Calculated properties

* elementary step Ta(CH₃)* + H* → Ta* + CH₄* on Al₃Ta(110) with Al termination: RPBE//rev-vdW-DF2 (remark: this method puts whole depositions too far uphill) ΔE of reaction with adsorbates at infinite separation -0.25 eV
* Cu(111)-mediated dissociation Si(CH₃)(OC(CH₃)(CHC(CH₃)(O)))_ad → SiOC(CH₃)(CHC(CH₃)(O))_ad + CH₃_ad: RPBE//rev-vdW-DF2 (remark: not checked against measurements) ΔE of reaction with adsorbates at infinite separation 0.94 eV
* the reaction CHCH(O)CHC* + O* → CCHCH(C)O* + OH* on Ru(0001): RPBE//rev-vdW-DF2 (remark: not checked against measurements) ΔE of reaction with adsorbates at infinite separation 0.46 eV
* surface reaction CH₃NCH₂* → CH₃NCH* + H* on the Ni-terminated δ-Ni₂Si(100) surface (axes b < a < c): optB88-vdW//rev-vdW-DF2 (remark: not checked against measurements) ΔE of reaction with adsorbates at infinite separation 0.08 eV
* the reaction SiF3CH3* → SiF2CH3* + F* on Si-terminated tetragonal MoSi2(112) precovered with 14.5 F per nm², 1.24 nm² cell: RPBE//rev-vdW-DF2 (remark: not checked against measurements; the surface itself rearranges; the layer rearranges into a lower form than its reference; an adsorbed state may be short-lived; the layer rearranges into a higher form than its reference, and a lower one may exist; the layer has a lower arrangement that the search missed; may include a further rebuilding of the surface) ΔE of reaction with adsorbates at infinite separation 2.09 eV
* reaction Co(tmeda)Cl2* + H* → Co(tmeda)Cl* + HCl* on Si-terminated CoSi2(111), tmeda: tetramethylethylenediamine: r2SCAN+rVV10//rev-vdW-DF2 (remark: this method puts whole depositions too far uphill) ΔE of reaction with adsorbates at infinite separation 0.86 eV
* clean Mo(110) surface, reaction Ru(EtCp)2 → Ru(EtCp)* + EtCp* (Ru(EtCp)2 = bis(ethylcyclopentadienyl)ruthenium) at a full inhibitor layer of acetic acid (bound by AcOH → C2H3O* + O* + ½ H2; 3.9 per nm²), 1.54 nm² surface unit cell: optB88-vdW//r2SCAN+rVV10 (remark: not checked against measurements; a product has no bond to the surface, and might desorb; its electronic state is in doubt) energy change of reaction from isolated reactants to adsorbed products 0.06 eV
* amorphous SiO₂ with 4.1 OH/nm², reaction [C11H19O2]* + Hf(NMe2)4 → NMe2* + [C11H19O2]Hf(NMe2)3* (Hf(NMe2)4 = tetrakis(dimethylamido)hafnium) at a full inhibitor layer of 2,2,6,6-tetramethyl-3,5-heptanedione (enol) (bound by Hthd + OH* → C11H19O2* + H2O; 1.4 per nm²), less one molecule per cell,, 1.45 nm² surface unit cell: ωB97M-V//r2SCAN+rVV10 (remark: not checked against measurements; one patch of a glass that a learned potential made; the slab has a lower form) energy change of reaction from isolated reactants to adsorbed products 0.54 eV